Simulation summary

formula & space group & functional & result \\
\hline
Ba$_{2}$BiAs$_{5}$ & Cm & DFT (r2SCAN) & mean distance from As to its 2 nearest neighbours 2.522 Å; mean distance from Bi to its 2 nearest neighbours 2.735 Å \\
Cu$_{4}$P$_{4}$As$_{3}$N$_{5}$ & P1 & DFT (r2SCAN) & mean distance from As to its 2 nearest neighbours 2.279 Å \\
BaAsP2 & P-1 & hybrid DFT (HSE06) & mean distance from As to its 2 nearest neighbours 2.313 Å \\
In$_{4}$B$_{4}$P$_{2}$Sb$_{5}$As & Fmm2 & DFT (r2SCAN) & mean distance from As to its 2 nearest neighbours 2.193 Å \\